| Formula | Space group | System | Method | Remark | Result | observed |
|---|---|---|---|---|---|---|
| Sc₂Hf₅ZrN₈ | I4/mmm | -3% (110) biaxial strain | DFT (PBEsol) | - | volume 11 A^3/atom | - |
| MgHf₂Ni₉ | P4/mmm | +2.4% (001) biaxial strain | PET-OMat-S (machine-learned potential) | - | E_strained − E_unstrained 8.763 meV atom⁻¹; mean biaxial stress (tension positive) 4.466 GPa | - |
| Ni₃PtAu₂Cu₉ | Cm | - | PET-OMat-S (machine-learned potential) | without LO-TO splitting | highest-frequency Γ mode without LO–TO splitting 258 cm^-1 | - |
| BiPb2NbO6 | Amm2 | - | MACE-MPA-0 (machine-learned potential) | without LO-TO splitting | highest-frequency Γ mode without LO–TO splitting 755 cm^-1 | - |
| ZnTiO₃ | Pnma | cell parameters taken from CdTiO₃ | GW (G0W0@HSE06) | - | computed electronic band gap 4.1 eV | unstrained ZnTiO3 (R-3): band gap = 3.06 eV |
| Al8C2S7O | Cm | - | DFT (r2SCAN) | - | conduction-band effective mass 0.34 m0 | - |
| Sc₃TaSn₂ | P-3m1 | - | PET-OMAD-S (machine-learned potential) | - | elastic stiffness coefficient c44 38.59 GPa; Poisson's ratio ν_H in the Hill approximation 0.294; polycrystalline longitudinal sound velocity 4.449 km/s; transverse sound velocity v_t of the polycrystalline aggregate 2.402 km/s; Debye temperature (elastic) 292.0 K | - |
| ZnSnO3 | R-3c | - | MACE-MPA-0 (machine-learned potential) | - | volume 12 A^3/atom | - |